[rev-vdW-DF2] Mo(C6H6)2 on Mo(110) precovered with 0.5 ML O in threefold hollow sites, (2×1) cell, coverage 0.89 per nm², reacted: split into MoC6H6 (on Mo and O) and C6H6 (unbound), 6 Mo-C bonds opened (remark: not checked against measurements; other products may be lower): reactive adsorption energy relative to the gas-phase molecule (negative = exothermic) = -2.42 eV
[r2SCAN+rVV10] GaMe3 adsorbed on bare Si(100), with buckled dimers (p(2×2)), coverage 0.85 per nm², reacted: split into GaC2H6 (on Si) and CH3 (on Si), 1 Ga-C bond opened (remark: this method missed its lab check; other products may be lower): reactive adsorption energy relative to the gas-phase molecule (negative = exothermic) = -2.91 eV
[rev-vdW-DF2//r2SCAN+rVV10] InEt3 adsorbed on bare amorphous InGaZnO4, coverage 0.86 per nm², reacted: split into InC4H10 (on O) and C2H5 (on In), 1 In-C bond opened (remark: not checked against measurements; one small patch, and a learned potential made the glass; other products may be lower): reactive adsorption energy relative to the gas-phase molecule (negative = exothermic) = -2.52 eV
[RPBE] AsH3 adsorption complex on clean W(110), coverage 0.88 per nm², reacted: split into As (on W) and 3 × H (on W), 3 As-H bonds opened (remark: the same calculation in r2SCAN+rVV10 missed its lab check; other products may be lower): reactive adsorption energy relative to the gas-phase molecule (negative = exothermic) = -4.43 eV
[HSE06-D3//r2SCAN+rVV10] InMe2(OiPr) adsorbed on α-cristobalite SiO2(101) with 4.9 single silanols per nm², coverage 0.61 per nm², reacted: InC5H14O (with H from the surface, on O) (remark: the same calculation in r2SCAN+rVV10 missed its lab check; counts from the monomer, though the vapour can be largely dimers; other products may be lower): reactive adsorption energy relative to the gas-phase molecule (negative = exothermic) = -1.98 eV
[ωB97M-V//r2SCAN+rVV10] BuPO3H2 adsorbed on Si0.5Ge0.5(100)-(2×1), with one H on each dimer atom, coverage 0.41 per nm², reacted: split into C4H10PO3 (on Si) and H (on Ge), 1 O-H bond opened (remark: not checked against measurements; one random arrangement of the alloy; other products may be lower): reactive adsorption energy relative to the gas-phase molecule (negative = exothermic) = -1.33 eV
[r2SCAN+rVV10] adsorbed B2H6 on hydroxylated hexagonal-phase La2O3(0001) with a hydroxyl density of 10.0 OH nm⁻², coverage 0.83 per nm², reacted: 1 of its B on 1 O, 1 of its H on 1 La, rearranged, and in the adsorbate 1 B-H bond opened, and in the surface 1 O-H bond opened and 1 O-H bond formed (remark: not checked against measurements; one of several forms of this termination; the surface is metastable, as it has a lower form; other products may be lower): reactive adsorption energy relative to the gas-phase molecule (negative = exothermic) = -1.76 eV
[HSE06-D3//r2SCAN+rVV10] WCl6 adsorbed on hydroxylated monoclinic ZrO2(-111), with 4.5 bridging OH per nm², coverage 0.75 per nm², reacted: split into WCl5 (on O and Zr) and Cl (on Zr), 1 W-Cl bond opened (remark: not checked against measurements; other products may be lower): reactive adsorption energy relative to the gas-phase molecule (negative = exothermic) = -4.11 eV
[HSE06-D3//r2SCAN+rVV10] HBr on clean InP(110), coverage 0.68 per nm², reacted: split into Br (on In) and H (on P), 1 Br-H bond opened (remark: the same calculation in r2SCAN+rVV10 missed its lab check; other products may be lower): reactive adsorption energy relative to the gas-phase molecule (negative = exothermic) = -1.66 eV
[r2SCAN+rVV10] atomic F adsorbed on GaN(0001), with H on three in four of the top Ga atoms, coverage 0.95 per nm², reacted: on 1 Ga, H2 came loose from the slab, and in the surface 2 Ga-H bonds opened and 1 H-H bond formed (remark: not checked against measurements; the slab has an unscreened polarization field; other products may be lower): reactive adsorption energy relative to the gas-phase molecule (negative = exothermic) = -3.47 eV
[ωB97M-V//r2SCAN+rVV10] GaEt3 adsorbed on bare α-Al2O3(0001), coverage 0.73 per nm², reacted: split into GaC4H10 (on Al and O) and C2H5 (on Al), 1 Ga-C bond opened (remark: not checked against measurements; other products may be lower): reactive adsorption energy relative to the gas-phase molecule (negative = exothermic) = -2.78 eV
[rev-vdW-DF2//r2SCAN+rVV10] ZrCl4 adsorbed on bare rutile SnO2(110), coverage 0.78 per nm², reacted: split into ZrCl3 (on O and Sn) and Cl (on Sn), 1 Zr-Cl bond opened (remark: not checked against measurements; depends on the slab's thickness; other products may be lower): reactive adsorption energy relative to the gas-phase molecule (negative = exothermic) = -3.49 eV
[HSE06-D3//r2SCAN+rVV10] HBr adsorbed on hydroxylated wurtzite ZnO(0001), with 5.6 bridging OH per nm², coverage 0.92 per nm², reacted: split into Br (on Zn) and H (on O), 1 Br-H bond opened (remark: not checked against measurements; the slab has an unscreened polarization field; other products may be lower): reactive adsorption energy relative to the gas-phase molecule (negative = exothermic) = -2.80 eV
[rev-vdW-DF2] HCl adsorption complex on clean Rh(111), coverage 1.01 per nm², reacted: split into Cl (on Rh) and H (on Rh), 1 Cl-H bond opened (remark: the same calculation in r2SCAN+rVV10 missed its lab check; other products may be lower): reactive adsorption energy relative to the gas-phase molecule (negative = exothermic) = -1.83 eV
[rev-vdW-DF2] ClF3 on the unpassivated, Ti-terminated (111) surface of TiN, coverage 1.08 per nm², reacted: split into Cl (on Ti) and 3 × F (on Ti), 3 Cl-F bonds opened (remark: the same calculation in r2SCAN+rVV10 missed its lab check): reactive adsorption energy relative to the gas-phase molecule (negative = exothermic) = -17.86 eV
[rev-vdW-DF2//r2SCAN+rVV10] SiCl4/4H-SiC(11-20) (bare), coverage 0.93 per nm², reacted: split into SiCl3 (on C and Si) and Cl (on Si), 1 Si-Cl bond opened (remark: the same calculation in r2SCAN+rVV10 missed its lab check; other products may be lower): reactive adsorption energy relative to the gas-phase molecule (negative = exothermic) = -3.00 eV
[rev-vdW-DF2//r2SCAN+rVV10] HCl on amorphous HfO2 (6.7 F per nm²), coverage 0.84 per nm², reacted: split into Cl (on Hf) and H (on O), 1 Cl-H bond opened (remark: not checked against measurements; one small patch, and a learned potential made the glass; the surface is metastable, as it has a lower form; other products may be lower): reactive adsorption energy relative to the gas-phase molecule (negative = exothermic) = -1.15 eV
[r2SCAN+rVV10] NF3 adsorption complex on clean Pt(111), coverage 0.94 per nm², reacted: split into NF (on Pt) and 2 × F (on Pt), 2 F-N bonds opened (remark: this method missed its lab check; other products may be lower): reactive adsorption energy relative to the gas-phase molecule (negative = exothermic) = -1.80 eV
[ωB97M-V//r2SCAN+rVV10] TiCl4 on OH/H-terminated GaAs(110), one OH per top Ga and one H per top As, coverage 0.74 per nm², reacted: split into TiOCl3 (with O from the surface, unbound) and Cl (on Ga), 1 Ti-Cl bond opened (remark: not checked against measurements; the surface is metastable, as it has a lower form; other products may be lower): reactive adsorption energy relative to the gas-phase molecule (negative = exothermic) = -1.93 eV
[RPBE] F2 on Ir(111) with one fcc-hollow O per four surface Ir atoms in a (2×2) arrangement, coverage 0.98 per nm², reacted: split into 2 × F (on Ir), 1 F-F bond opened (remark: not checked against measurements): reactive adsorption energy relative to the gas-phase molecule (negative = exothermic) = -4.57 eV
[r2SCAN+rVV10] F2 adsorbed on a free monolayer of WSe2, coverage 0.66 per nm², reacted: split into 2 × F (on Se), 1 F-F bond opened (remark: not checked against measurements): reactive adsorption energy relative to the gas-phase molecule (negative = exothermic) = -2.04 eV
[r2SCAN+rVV10] hexafluorobutadiene adsorbed on bare NiSi(010), in the setting Pnma, whose b is the shortest axis, coverage 0.89 per nm², reacted: split into C4F5 (on Ni and Si) and F (on Si), 1 C-F bond opened (remark: not checked against measurements; the thin slab distorts; the surface is metastable, as it has a lower form; other products may be lower): reactive adsorption energy relative to the gas-phase molecule (negative = exothermic) = -4.71 eV
[RPBE-D3//r2SCAN+rVV10] SiCl4 adsorbed on hydroxylated bixbyite Y2O3(111), with 3.1 bridging OH per nm², coverage 0.52 per nm², reacted: split into SiCl3 (on O and Y) and Cl (on Y), 1 Si-Cl bond opened (remark: not checked against measurements; other products may be lower): reactive adsorption energy relative to the gas-phase molecule (negative = exothermic) = -3.32 eV
[r2SCAN+rVV10] SiH2Cl2 adsorbed on bare Ti(0001), coverage 0.84 per nm², reacted: split into SiH (on Ti), H (on Ti) and 2 × Cl (on Ti), 1 Si-H and 2 Si-Cl bonds opened (remark: this method missed its lab check; the slab's magnetism is unchecked; the slab's magnetism is probably much exaggerated): reactive adsorption energy relative to the gas-phase molecule (negative = exothermic) = -6.51 eV